First-principles data

Formula  Symmetry  Case  Functional  Remark  Net spin on the atom (in its Voronoi cell) [electrons]
HfO2  Pca21  Si on Hf's site next to Y on Hf's site, charge 0, spin 1/2, about C1 symmetry, nucleus: Hf with 7 O at 2.08 to 2.34 Å, 3.38 Å from the atom with the most spin  r2SCAN on HSE06 geometries  a lower, rearranged state exists; the electron may be partly the host's own  -0.003
4H-silicon carbide  -  Ga on the Si site adjacent to a C vacancy, 4H polytype, charge 0, spin 1/2, on the hexagonal site of Si and the quasi-cubic site of C, about Cs symmetry, nucleus: Si with 4 C at 1.88 to 1.91 Å, 3.05 Å from the atom with the most spin  DD-PBE0 on HSE06 geometries  -  0.015